DFT results

## amorphous Si2N2O with 1.7 NH2, 3.4 OH and 3.4 NH per nm², etch step (*NH)2(*O)Si(OH) + HCl(g) → (*NH)2(*O)SiCl + H2O(g) (HCl replacing OH), at the Si that starts bonded to O at 1.62, O at 1.66, N at 1.70 and N at 1.73 Å, whose 1.62 Å bond breaks, 1.18 nm² cell
r2SCAN+rVV10 results
remark: one patch of a glass that a learned potential made; one site of one small amorphous model; the surface is metastable, as it has a lower form
Hirshfeld charge at the saddle point on the O atom taking part in the reaction: -0.23 e
Hirshfeld charge at the saddle point on the Cl atom taking part in the reaction: -0.12 e
Hirshfeld charge at the saddle point on the H atom taking part in the reaction: 0.13 e